{"formula": "In-Ga-Zn oxide (amorphous, 2:1:1 metal atomic ratio)", "case": "In atom (bonded to 6 O; 3.76 Å from the defect) at an O vacancy (charge +2; the missing O was bonded to 1 In and 2 Ga; nearest metals Ga at 2.3 Å, In at 2.5 Å, Ga at 2.6 Å, In at 3.1 Å and In at 3.6 Å)", "xc": "DFT (r2SCAN)", "remark": "not checked against measurements; a learned potential made the glass; without the cell's charged background, about 0.2 eV higher per unit of positive charge; with the core hole its sign may differ", "initial-state contribution to the In 1s binding energy shift from the average over In atoms in the defect-free film [eV]": -0.40, "initial-state In 1s core-level binding energy shift relative to the same atom in the defect-free structure [eV]": -0.18}
{"formula": "lone aluminum atom adsorbed on the (110) plane of its own fcc crystal (Al)", "case": "larger surface supercell with 160 sites in total, non-reconstructed", "xc": "RPBE", "remark": "the same calculation in r2SCAN missed its lab check; this ideal face wouldn't be stable in equilibrium", "migration barrier parallel to [1̄10] [eV]": 0.38, "migration barrier across [1̄10] [eV]": 0.38}
{"formula": "one Cr atom on free-standing monolayer h-BN with a single N vacancy", "case": "where it lands from below", "xc": "r2SCAN+rVV10", "remark": "this method missed its lab check", "out-of-plane position relative to the sheet center plane [angstrom]": -1.61}
{"formula": "CuAl2", "sg": "I4/mcm", "case": "(111) surface, outer planes as cut: Al/Cu2/Al/Al2 at depths of 0.0/0.2/0.4/1.0 Å, axes: 6.0 × 6.0 × 4.9 Å", "xc": "rev-vdW-DF2", "remark": "not checked against measurements", "work function φ [eV]": 4.34}
{"formula": "indium-doped AlN, hexagonal BN-like polymorph with planarity enforced, 33.3% cation-site doping", "case": "lattice-matched in plane to wurtzite (0001), biaxially strained by -3%, one SQS supercell (Al₃₂In₁₆N₄₈)", "xc": "DFT (r2SCAN)", "remark": "not checked against measurements", "relative energy with respect to the wurtzite film [meV per formula unit]": 668.6}
{"formula": "H on O's site in a stack of monoclinic HfO₂(001) between Ti₃AlC(001) electrodes", "case": "in monoclinic HfO₂, 8.7 Å from the outermost electrode layer at interface 1, site with 3 Hf nearest neighbours, areal density 7.5×10¹³ cm⁻²", "xc": "LAK", "remark": "one site in one model", "defect charge state with EF aligned to the electrode Fermi level [e]": 1}
{"formula": "hydroxylated monoclinic HfO2(001), with 7.6 bridging OH per nm², after replacing 0.9 OH per nm² by Cl", "case": "1.05 nm² cell", "xc": "r2SCAN+rVV10", "⟨q_Bader⟩, added Cl, CN_Hf = 2 [e]": -0.70, "average Cl–Hf distance for added Cl with 2 bonded Hf neighbours [angstrom]": 2.640}
{"formula": "Cu", "sg": "Fm-3m", "case": "Pb on Cu's site at the extrinsic stacking fault on (111)", "xc": "DFT (r2SCAN)", "Q_Bader(Pb), site nearest the fault plane [e]": 0.12, "shortest interatomic distance from Pb at the site adjacent to the fault plane (closest site) [angstrom]": 2.632, "Bader charge on Pb in the bulk-like region far from the fault [e]": 0.13, "Pb nearest-neighbour distance far from the fault plane [angstrom]": 2.633, "ΔV_rel at a site remote from the fault plane [Å³]": 14.4}
{"formula": "4H-SiC", "sg": "P63mc", "case": "Al on C's site, 4H polytype, hexagonal (h) C site, charge +1, 2 unpaired electrons", "xc": "DFT (r2SCAN)", "nearest-neighbor Al–Si distance [angstrom]": 2.20, "bond-stretching force constant k between Al and its nearest Si neighbor [eV/Å²]": 17.0, "distance from Al to each of its 2nd to 4th closest Si neighbours [angstrom]": 2.25, "radial force constant kr between Al and each of the 2nd to 4th closest neighbouring Si atoms [eV/Å²]": 11.5}
{"formula": "Sr-substituted m-phase Hf₀.₅Zr₀.₅O₂ (P21/c) with a Sr cation fraction of 3.12% and a compensating O-vacancy fraction of 1.56%", "case": "+1% biaxial strain relative to the polar phase's (111) plane, lowest-energy orientation for this phase, one Zr₁₆Hf₁₅SrO₆₃ SQS cell", "xc": "r2SCAN+rVV10", "O effective coordination number": 3.3, "average bond distance of O to its bonded neighbors [angstrom]": 2.123}
{"formula": "Ru on Ta's site in amorphous TaB2", "case": "mean over sites", "xc": "DFT (r2SCAN)", "remark": "not checked against measurements; a learned potential made the glass; sites were chosen for an easy hop of the host's atom", "vacancy binding energy, Eb, with a neighbouring Ta vacancy (positive if attractive) [eV]": 0.00, "jump barrier into an adjacent tantalum vacancy [eV]": 1.06, "activation energy of the vacancy hop relative to that of Ta itself (difference in barriers minus vacancy binding) [eV]": -0.83}
{"formula": "zinc-blende BP", "case": "point defect Ge_B, 1×10²⁰ cm⁻³ of defects in the +1 charge state, neglecting phonon-carrier scattering", "xc": "r2SCAN + T-matrix and Boltzmann transport", "remark": "this method missed its lab check on dopants that give free carriers", "average inverse relaxation time for phonon-defect scattering at 1.5 THz [ns⁻¹]": 0.17, "average inverse relaxation time for phonon-defect scattering at 2 THz [ns⁻¹]": 0.60, "average inverse relaxation time for phonon-defect scattering at 3 THz [ns⁻¹]": 4.9, "average inverse relaxation time for phonon-defect scattering at 4 THz [ns⁻¹]": 43, "average inverse relaxation time for phonon-defect scattering at 6 THz [ns⁻¹]": 150, "average inverse relaxation time for phonon-defect scattering at 8 THz [ns⁻¹]": 99}